Simulation summary

Compound; Space group; Theory; Energy of formation [eV/atom]
Ba2Pd6SiSb; R-3m; r²SCAN; -0.69
cubic NbCoRhCu; F-43m, no. 216; r²SCAN; -0.17
orthorhombic C5H6Br2N2O2; Pnma, no. 62; r2SCAN+rVV10; -0.22
tetragonal CaSc2Pd9; P4/mmm, no. 123; r²SCAN; -0.75
triclinic Na4CuMo3O12; P-1, no. 2; r2SCAN+U; -1.97
cubic RaSrMgWO6; F-43m, no. 216; r²SCAN; -2.94
orthorhombic Ca2Pd3Au9; C222, no. 21; r²SCAN; -0.45
tetragonal Ba2CaCu2; P4/mbm, no. 127; r²SCAN; 0.04
triclinic C10H20N6NiO8S2; P-1, no. 2; r2SCAN+rVV10; -0.51
monoclinic C10H10Cl2O3; P21, no. 4; r2SCAN+rVV10; -0.30
trigonal Zr2Ni6Ga; P-3m1, no. 164; r²SCAN; -0.41
Cs3Hg2Cl7; I4/mmm; r2SCAN+rVV10; -1.65
orthorhombic Cu3OsCl8; C222, no. 21; r²SCAN; -0.65
triclinic Li2PbThBr8; P-1, no. 2; r2SCAN+rVV10; -1.61
NaAg2GaF6; P21/c; r²SCAN; -2.28
rhombohedral TlAl3(BO3)4; R32, no. 155; r²SCAN; -2.66
monoclinic vanadium ferrite; C2/m, no. 12; r2SCAN+U; -1.94
tetragonal Ca2Ni4RhGe3; P-4m2, no. 115; r²SCAN; -0.46
monoclinic Ca2Au2InAl3; Cm, no. 8; r²SCAN; -0.62
YTiB4; P6/mmm; r²SCAN; -0.84
triclinic KPbHF6; P1, no. 1; r²SCAN; -2.22
monoclinic Nd2CoPtO6; P21/c, no. 14; r2SCAN+U; -2.44
tetragonal Ba2CuAu3Sn4; P-4m2, no. 115; r²SCAN; -0.57
hexagonal Ca3PdGa3Sn2; P-62m, no. 189; r²SCAN; -0.63
monoclinic La2V2N5; C2/m, no. 12; r²SCAN; -1.38
tetragonal BaAgAl6; P4/mmm, no. 123; r²SCAN; -0.19
Er2Ni2In; P4/mbm; r²SCAN; -0.56
CrIr4CuGa2; P4/mmm; r²SCAN; -0.31
cubic Au4InBi; F-43m, no. 216; r²SCAN; -0.01
rhombohedral Na4GaCr3O8; R-3m, no. 166; r2SCAN+U; -2.23
tetragonal ScTiIn2; P4/mmm, no. 123; r²SCAN; -0.43
tetragonal Sc4RuAg3; P4/mmm, no. 123; r²SCAN; -0.39